{"compound": "ZrTi7N8", "space_group": "Fm-3m", "system": "neutral Zr vacancy, Zr-rich", "method": "r2SCAN", "formation enthalpy [eV]": 2.53}
{"compound": "tetragonal BaSe3", "space_group": "P-42_1m, #113", "system": "neutral Se-site vacancy, site 2c at 0 0.5 0.17, Se-rich", "method": "r²SCAN+rVV10", "formation enthalpy [eV]": 0.95}
{"compound": "trigonal GeSi3O8", "space_group": "P3_221, #154", "system": "neutral O-site vacancy, site 6c at 0.06 0.85 0.56, O-rich", "method": "r2SCAN", "formation enthalpy [eV]": 4.27}
{"compound": "A15 V3As", "system": "neutral vanadium-site vacancy, V-rich", "method": "r2SCAN", "formation enthalpy [eV]": 2.31}